r2SCAN+U gives the gadolinium copper aluminum oxide GdCu3Al4O12 [Im-3] (remark: the magnetic order is undecided) a largest site-resolved magnetic moment of 6.91 Bohr magnetons, a magnetic polarization J of 0.45 T and a FM stabilisation energy against the most favourable competing order of 0.0 meV per magnetic atom.

r²SCAN predicts that Heusler InMgNi2(110) surface [Fm-3m] (without spin polarization) has a work function φ of 4.3 eV.